Simulation summary

Task: estimate the HSE06 result for Hf3TiBi2As2 [No. 187] (remark: doubtful: it includes the strain energy of another functional's geometry).
Answer: energy relative to the P3m1 order 1.628 meV/atom